* Rb2Sn2AsBi (space group P3m1): hybrid DFT (HSE06) ΔE_f -0.3 eV atom⁻¹